## LaYGa2 (space group P4/mmm)
PET-OMat-S (machine-learned potential) results
volume per atom: 24.8 Å³ per atom

## MgScRhPd (space group F-43m)
DFT-PBEsol results
elastic constant C44: 62.82 GPa
isotropic Poisson ratio (VRH): 0.364
v_L (polycrystal): 4.970 km s⁻¹
aggregate shear-wave velocity V_S: 2.301 km s⁻¹
Debye characteristic temperature from elastic data: 307.3 K

## PbSnO3 (space group R-3), (11-20) surface plane, 10.9 Å thick film
DFT (LDA) results
ionization potential: 6.44 eV

## Ca2Rh3Pt (space group R-3m), Ag(Rh) defect, 1 out of 12
optB88-vdW results
density of states within about 0.4 eV of the Fermi energy: 0.710 states/eV per atom

## RbScTe2 (space group R-3m)
r2SCAN+D3(BJ)-ATM results
volume per atom: 33.7 Å³ per atom

## GeTe2 (space group I-42d)
DFT-PBEsol results
volume per atom: 31.4 Å³ per atom

## TiCoAl (space group I4mm), neutral Co vacancy, 27-atom cell, from the pure elements
DFT-HSE06 results
remark: doubtful: it includes the strain energy of another functional's geometry
formation energy: 0.87 eV

## Ni2B (space group Pnma), (001) surface plane, 9.3 Å thick film
DFT-PBEsol results
E_surf: 2.49 J/m2

## Mo2V2S3Se5 (space group Pm), Cr(Mo) defect (next to 4 S and 2 Se), 1 out of 4
MVS results
remark: doubtful: the cells may be in different spin or electronic states, so their differences needn't come from the stated change
density of states within about 0.4 eV of the Fermi energy: 0.389 states/eV per atom
total magnetic moment per cell: 3.084 Bohr magnetons

## Na2ZnO2 (space group P21/c), neutral Na vacancy (site 1 of 2), 40-atom cell
DFT-r2SCAN results
total magnetic moment per cell: 0.921 Bohr magnetons
maximum spin magnetic moment on a single atom: 0.164 Bohr magnetons

## LuWN3 (space group R3c)
SevenNet-0 (machine-learned potential) results
E_form: -1.03 eV per atom

## La5Ag4Cu (space group P4/mmm), (101) surface plane, 3.6 Å thick film
vdW-DF-cx results
density of states within about 0.2 eV of the Fermi energy: 1.470 states/eV per atom

## RuCoGaGe (space group F-43m)
DFT-HSE06 results
density of states within about 0.4 eV of the Fermi energy: 0.276 states/eV per atom

## Zr5Ga2Sb (space group Fmmm), Ge(Sb) defect, 1 out of 4
MACE-MPA-0 (machine-learned potential) results
energy of substitution: 0.18 eV

## YSc2Ir3 (space group P4/mmm), (110) surface plane, 4.6 Å thick film
DFT-PBEsol results
E_vac − E_F: 3.88 eV

## MgFeAlO4 (space group Imma)
DFT-PBEsol results
remark: not the ground state
net magnetization: 0.71 μB/atom
measured: MgFeAlO4 (spinel, Fd-3m): saturation moment per atom 0.043 μB

## Fe3PtAl4 (space group P4/mmm), neutral v(Fe) defect (site 1 of 3), 32-site supercell
v2-sregTM results
remark: doubtful
total magnetic moment per cell: 4.415 Bohr magnetons

## Sc8Ge3BiTe4 (space group R-3m), Si(Ge) defect, 1 out of 6
HISS results
density of states within about 0.4 eV of the Fermi energy: 0.179 states/eV per atom

## ScMoB2 (space group Amm2), (010) surface plane, 9.7 Å thick film
rev-vdW-DF2 results
E_vac − E_F: 3.74 eV

## Ba2LaTi2O7 (space group I4/mmm), neutral O vacancy (site 2 of 3), 24-atom cell, from the pure elements
DFT-PBEsol results
formation energy: 6.04 eV

## SrTe2 (space group Pnma), neutral v(Sr) defect, 24-site supercell
DD-RSH-CAM results
calculated largest spacing between adjacent energy levels near the Fermi level: 0.862 eV

## La2Pd6P (space group R-3m), (0001) surface plane, 17.0 Å thick film
DFT-PBEsol results
E_vac − E_F: 4.30 eV

## Zr2FeSi2 (space group C2/m)
DFT-r2SCAN results
density of states within about 0.2 eV of the Fermi energy: 0.484 states/eV per atom

## AgBi2O3F (space group P2_1/m), (010) surface plane, 7.1 Å thick film
DFT-HSE06 results
EA: 2.36 eV